DFT results

At the HSE06 ΔSCF on r²SCAN geometries level, a Zn atom (with a share of the trapped electrons; neighbours O at 1.95, 1.97 and 2.01 Å; nearest metal Ga at 2.56 Å; 1.66 Å from the defect) at an O vacancy (charge 0; the missing O was bonded to 1 In, 1 Ga and 2 Zn; nearest metals Zn at 1.7 Å, Zn at 1.7 Å, Ga at 1.7 Å, In at 2.4 Å and In at 3.4 Å) in a-InGaZnO$_4$ (cooling rate 270 K/ps) (remark: not checked against measurements; a learned potential made the glass; includes a lasting rearrangement of the glass) shows a core-electron binding energy shift ΔCEBE of Zn 2p from the Zn mean in the defect-free film of -0.47 eV.